First-principles data

elementary step cyclo[CH(SiCl2)CHCHCHCH]* → cyclo[CH(SiCl)CHCHCHCH]* + Cl* on C54-type TiSi2(131) with mixed Si/Ti termination (lattice setting a < b < c)
functional: r2SCAN+rVV10//rev-vdW-DF2
remark: the same calculation in rev-vdW-DF2 missed its lab check; the saddle has no imaginary mode on a rigid slab; the barrier may be too low, as DFT didn't follow the whole path
E_TS − E_IS, with the adsorbed reactant as initial state: 0.18 eV